DFT results

compound & space group & case & theory & defect formation energy [eV] \\
\hline
KErW$_2$O$_8$ & C2/c, #15 & neutral oxygen monovacancy, 8f position, fractional coordinates 0.02, 0.39, 0.97, oxygen-rich environment & r²SCAN & 5.6 \\